First-principles data

HSE06 predicts that AlNiSc$_{2}$ (1 1 0) (P4/mmm, tetragonal) (11.3 Å slab) has a work function of 3.74 eV.

PBEsol predicts that VNbMo$_{2}$Se$_{8}$ (Pmm2, orthorhombic) has a magnetization M of 0.00 Bohr magnetons per atom.

PBEsol gives Ni$_{\mathrm{Co}}$ in CoLa (R-3m, rhombohedral) (1 of 14 replaced) a density of electronic states g(E) within roughly 0.4 eV on either side of the Fermi level of 1.458 states/eV per atom.

PBEsol gives Sn$_{3}$Se$_{4}$ (1 1 0) (C2/m, monoclinic) (11.5 Å slab) a work function of 4.81 eV.

HSE06 gives the (001) surface of V2MnPd8 (C2/m) (11.7 Å film) a calculated energy gap of 0.00 eV.

r2SCAN gives BiZr$_{2}$O$_{2}$ (I4/mmm, tetragonal) a unit-cell edge length a of 3.763 Å and a lattice constant c of 11.51 Å.

HSEsol gives Ag$_{6}$Cu$_{2}$Ti (Immm, orthorhombic) a calculated energy gap of 0.00 eV.

r2SCAN gives trirutile VTa$_{2}$O$_{6}$ (remark: not the ground state) a unit-cell edge length a of 4.774 Å, a lattice constant c of 9.105 Å, a ρ$_{calc}$ of 8.145 g/cm³, an average nearest-neighbor distance of 1.996 Å and a minimum nearest-neighbour distance of 1.976 Å. In experiments on it, a = 4.758, c = 9.159 Å (trirutile).

HISS predicts that MnAuZn6 (P4/mmm) has a density of electronic states g(E) within roughly 0.4 eV on either side of the Fermi level of 0.214 states/eV per atom, a spin polarisation in the vicinity of the Fermi level of -11.61 % and a maximum local spin moment of 4.326 μB.

r2SCAN gives the (101) surface of Sc5ZrIn4 (P4/mmm) (9.7 Å film) a density of electronic states g(E) within roughly 0.2 eV on either side of the Fermi level of 0.947 states/eV per atom.

PBEsol gives the (010) surface of KNaPdS2 (Cmc21) (5.5 Å film) an ionization potential (IP) of 2.93 eV.

r2SCAN predicts that Ni$_{2}$Y$_{3}$Si$_{2}$ (1 0 0) (Immm, orthorhombic) (6.0 Å slab) has a density of electronic states g(E) within roughly 0.2 eV on either side of the Fermi level of 0.786 states/eV per atom.

LDA predicts that Ga$_{2}$CaSiN$_{4}$ (1 0 0) (I-42m, tetragonal) (12.3 Å slab) has an ionization potential (IP) of 5.60 eV.

HSE06 predicts that an isolated sheet of NbMoVS$_{6}$ has an ionization potential (IP) of 6.25 eV.

optPBE-vdW predicts that AgNb$_{6}$BaO$_{9}$ (Pmm2, orthorhombic) (dopant pair: middle) has a density of electronic states g(E) within roughly 0.4 eV on either side of the Fermi level of 0.306 states/eV per atom.

MACE-MPA-0 (machine-learned potential) gives Sb$_{\mathrm{As}}^{0}$ in B$_{4}$PAsSb$_{2}$ (I-42m, tetragonal) (32-atom simulation cell, with respect to the elemental phases) a formation enthalpy of 0.81 eV.

SOGGA gives Pb$_{2}$HgBr$_{4}$ (0 0 1) (C2/m, monoclinic) (7.2 Å slab) (remark: doubtful: it includes the strain energy of another functional's geometry) a surface energy σ of 0.15 J m⁻².

HSE06 predicts that Al$_{2}$Fe$_{3}$ (0 1 0) (Fdd2, orthorhombic) (12.3 Å slab) (remark: doubtful: it includes the strain energy of another functional's geometry) has a surface energy σ of 1.75 J m⁻².

BEEF-vdW predicts that an isolated sheet of ordered SnS$_{0.4}$Se$_{1.6}$ (C2/m, monoclinic) (1-layer) has an electron affinity of 5.36 eV.

r²SCAN+rVV10 predicts that an isolated sheet of CoI$_{3}$ (R-3, rhombohedral) (layer count 3) has an electron affinity of 4.70 eV.

HSE12s gives the (11-20) surface of PbMn2O6 (P-31m) (9.8 Å film) (remark: not the ground state) a magnetization M of 0.55 Bohr magnetons per atom.

r2SCAN gives the (001) surface of WPt3 (Pmmn) (9.7 Å film) a calculated energy gap of 0.00 eV.

HSE06 predicts that FeSeS (0 1 0) (P2$_{1}$/c, monoclinic) (11.0 Å slab) has a surface energy σ of 1.11 J m⁻².

PBEsol gives Rh$_{2}$Ti (0 0 1) (Pnma, orthorhombic) (15.6 Å slab) a surface energy σ of 2.44 J m⁻².